First-principles data

CpH adsorbed on Co/Si-terminated CoSi(100) by optB88-vdW//rev-vdW-DF2 (remark: the same calculation in rev-vdW-DF2 missed its lab check) → chemisorption or physisorption energy (negative if bound) -1.49 eV, ΔE_f [CH₄(g)/H₂(g) reference] 4.49 eV
gaseous WO(NMe2)⁺, singlet, cation of: (dimethylamido)oxotungsten by r²SCAN-D4//ωB97X-D3(BJ) (remark: a ground state's spin is unsure) → singlet–triplet electronic energy gap (E_T − E_S) -0.08 eV